- TiPdNiAl(110) surface (No. 216), 8.5 Å film: r2SCAN meta-GGA γ_surf 1.73 J m-2
- Li2ClBr (No. 115), Te(Br), 1 in 8: HSE06 hybrid DFT computed largest gap near E_F 3.362 eV, computed energy gap between occupied and unoccupied states 1.010 eV, total magnetic moment per cell 1 μ_B, maximum local spin moment 0.560 μ_B